According to r2SCAN on r2SCAN+rVV10 geometries, a free-standing (101) film of 12 cation layers cut from non-polar orthorhombic (Pbcn) HfO2 (indexed on a 4.9 × 5.7 × 5.2 Å cell, bare) (remark: not checked against measurements) has a surface energy per unit area (mean of both faces) of 1.74 J m-2, an E − E(bulk monoclinic P21/c) of 461.2 meV per cation, an energy of the uncleaved crystal above the bulk monoclinic phase (space group P21/c) of 92.7 meV per cation and a magnitude of the vacuum-level step across the film of 0.00 eV.

At the r2SCAN on r2SCAN+rVV10 geometries level, a slab model of the orthorhombic Pca21 ZrO₂ (111) surface (free-standing, 5 cation layers) (c-axis polarization, per 46 Å² cell: 1 extra F⁻ on the positive side, 1 extra H⁺ on the negative side) (remark: not checked against measurements) shows a surface energy per unit area (mean of both faces, relative to the crystal and free HF at 0 K) of 0.87 J m-2, a relative energy ΔE taking the bulk m-phase (P21/c) and isolated HF at 0 K as zero of 299.2 meV per cation, an energy of the uncleaved crystal above the bulk monoclinic phase (space group P21/c) of 50.0 meV per cation and a reaction energy relative to the bare film per pair of charges added to the surfaces, with uptake of HF (negative if favorable) of -2.719 eV.

At the one-shot HSE06 on r2SCAN+rVV10 orbitals and geometries level, a slab model of the orthorhombic Pca21 Hf₀.₅Zr₀.₅O₂ (010) surface (free-standing, 3 cation layers) (c-axis polarization, alternating hafnium and zirconium planes, uncovered surfaces) (remark: not checked against measurements; it may have no barrier to the lower form; only metastable) shows a surface energy per unit area (mean of both faces) of 2.15 J m-2 and an E − E(bulk monoclinic P21/c) of 1254.9 meV per cation.